Simulation summary

At the r²SCAN+U level, Sr3Co3O8 [Cm, No. 8] shows a mean Bader charge (Sr) of 1.62 e, a mean Bader charge (Co) of 1.65 e and a mean Bader charge (O) of -1.23 e.

According to r²SCAN+U, Ag2VO(P2O7) [P2_1/c, No. 14] has a mean Bader charge (Ag) of 0.76 e, a mean Bader charge (V) of 2.22 e, a mean Bader charge (P) of 3.87 e and a mean Bader charge (O) of -1.44 e.

At the DFT (r2SCAN) level, V5GeB2 [I4/mcm] shows a mean Bader charge (V) of 0.89 e, a mean Bader charge (Ge) of -1.59 e and a mean Bader charge (B) of -1.43 e.

According to DFT (r2SCAN), Ti3AgN [Cmcm, No. 63] has a mean Bader charge (Ti) of 1.23 e, a mean Bader charge (Ag) of -1.68 e and a mean Bader charge (N) of -2.00 e.

According to r²SCAN+rVV10, RaPb5Br12 [C2/m, No. 12] has a mean Bader charge (Ra) of 1.59 e, a mean Bader charge (Pb) of 1.20 e and a mean Bader charge (Br) of -0.63 e.

According to DFT (r2SCAN), LiPaNi4 [F-43m, No. 216] has a mean Bader charge (Li) of 0.85 e, a mean Bader charge (Pa) of 1.36 e and a mean Bader charge (Ni) of -0.55 e.

According to DFT (r2SCAN), SrFePu2N4 [Cmcm] has a mean Bader charge (Sr) of 1.49 e, a mean Bader charge (Fe) of 1.08 e, a mean Bader charge (Pu) of 1.94 e and a mean Bader charge (N) of -1.61 e.

According to DFT (r2SCAN), SrCa2SnO [P4/mmm] has a mean Bader charge (Sr) of 1.33 e, a mean Bader charge (Ca) of 1.37 e, a mean Bader charge (Sn) of -2.51 e and a mean Bader charge (O) of -1.57 e.

According to r²SCAN+rVV10, CaAcInBr6 [P-31c] has a mean Bader charge (Ca) of 1.56 e, a mean Bader charge (In) of 0.78 e, a mean Bader charge (Ac) of 2.17 e and a mean Bader charge (Br) of -0.75 e.

At the DFT (r2SCAN) level, BaCoAgP [P4/nmm] shows a mean Bader charge (Ba) of 1.21 e, a mean Bader charge (Co) of 0.13 e, a mean Bader charge (Ag) of -0.40 e and a mean Bader charge (P) of -0.93 e.

According to r²SCAN+U+rVV10, Na6VBr8 [Fm-3m, No. 225] has a mean Bader charge (Na) of 0.87 e, a mean Bader charge (V) of 1.36 e and a mean Bader charge (Br) of -0.82 e.

According to r²SCAN+rVV10, C7H5AgN4 [P21/c] has a mean Bader charge (Ag) of 0.65 e, a mean Bader charge (C) of 0.12 e, a mean Bader charge (N) of -0.45 e and a mean Bader charge (H) of 0.06 e.

At the r²SCAN+U level, Ra3CoTa2O9 [P-3m1, No. 164] shows a mean Bader charge (Ra) of 1.63 e, a mean Bader charge (Co) of 1.43 e, a mean Bader charge (Ta) of 2.93 e and a mean Bader charge (O) of -1.35 e.

According to DFT (r2SCAN), ZrTa6C3S6 [C2/m, No. 12] has a mean Bader charge (Zr) of 2.04 e, a mean Bader charge (Ta) of 1.81 e, a mean Bader charge (C) of -2.04 e and a mean Bader charge (S) of -1.13 e.

According to DFT (r2SCAN), Sr2Mg3 [Fdd2] has a mean Bader charge (Sr) of 1.20 e and a mean Bader charge (Mg) of -0.80 e.

According to r²SCAN+rVV10, C13H11NO [P-1, No. 2] has a mean Bader charge (C) of 0.11 e, a mean Bader charge (H) of 0.10 e, a mean Bader charge (O) of -1.24 e and a mean Bader charge (N) of -1.32 e.

According to r²SCAN+rVV10, CuCrSnTe4 [Imma, No. 74] has a mean Bader charge (Cu) of 0.25 e, a mean Bader charge (Cr) of 1.03 e, a mean Bader charge (Sn) of 0.88 e and a mean Bader charge (Te) of -0.54 e.

According to DFT (r2SCAN), CrNi7 [Fm-3m] has a mean Bader charge (Cr) of 0.80 e and a mean Bader charge (Ni) of -0.11 e.

At the r²SCAN+U level, Rb3CeY2O6 [C2/m] shows a mean Bader charge (Rb) of 0.80 e, a mean Bader charge (Ce) of 2.03 e, a mean Bader charge (Y) of 2.17 e and a mean Bader charge (O) of -1.46 e.

At the r²SCAN+rVV10 level, BaLa2S4 [Cmcm, No. 63] shows a mean Bader charge (Ba) of 1.50 e, a mean Bader charge (La) of 1.92 e and a mean Bader charge (S) of -1.34 e.

At the DFT (r2SCAN) level, Ca2Rh5InGa2 [P4/mbm, No. 127] shows a mean Bader charge (Ca) of 1.36 e, a mean Bader charge (Rh) of -0.78 e, a mean Bader charge (In) of 0.52 e and a mean Bader charge (Ga) of 0.32 e.

According to r²SCAN+rVV10, CsNa2CuCl4 [Cmcm, No. 63] has a mean Bader charge (Cs) of 0.85 e, a mean Bader charge (Na) of 0.88 e, a mean Bader charge (Cu) of 0.61 e and a mean Bader charge (Cl) of -0.81 e.

At the DFT (r2SCAN) level, Ba5Ga2Sb [I4/mcm, No. 140] shows a mean Bader charge (Ba) of 1.03 e, a mean Bader charge (Ga) of -1.53 e and a mean Bader charge (Sb) of -2.01 e.

According to DFT (r2SCAN), Zr4Ir3 [R-3m, No. 166] has a mean Bader charge (Zr) of 1.61 e and a mean Bader charge (Ir) of -2.15 e.